DFT results

Calculations on holes in Ba3SrSn2O6 [P-3m1] with r²SCAN + spin-orbit coupling yield a (PF/τ)_max (300 K) of 4.1 ×10¹⁰ W/(m K² s), a (PF/τ)_max (600 K) of 11 ×10¹⁰ W/(m K² s) and a (PF/τ)_max (900 K) of 17 ×10¹⁰ W/(m K² s).
With r²SCAN+rVV10, we obtain for Ga7AlSb8 [F-43m] (at 300 K) a phonon frequency below which 50% of the heat is carried of 32 cm⁻¹ and a phonon frequency below which 90% of the heat is carried of 69 cm⁻¹.